Calculated properties

Compound  Space group  Method  Result
tetragonal In2ScY2  P4/mbm, #127  PBEsol  volume 26.4 A^3/atom
NbFePd14  P4/mmm  HSE12s  density of states N(E) averaged over approximately EF ± 0.4 eV 0.516 states/eV per atom; spin polarisation near the Fermi level -31.40 %; maximum local spin moment 4.042 μ_B
tetragonal Au4HfMg3  P4/mmm, #123  r2SCAN  a-axis length 3.244 Å; length of lattice vector c 13.67 Å
RhAlIn2  Pnma  PET-OMat-S (machine-learned potential)  maximum zone-centre phonon frequency ω_max of the modelled cell 274.5 cm-1; energy of mixing ΔE_mix (reference states: RhIn3 and RhAl3, both in space group Pnma) 108.9 meV atom⁻¹